First-principles data

crystal; space group; case; theory; DOS within ~0.4 eV of EF [states/eV per atom]
orthorhombic TiMo5PtAl; Pmm2; neutral platinum on the titanium site (PtTi), 32-atom cell; r2SCAN+D3(BJ)-ATM; 0.758
PtPdIn; C2/m; -; mBEEF; 0.364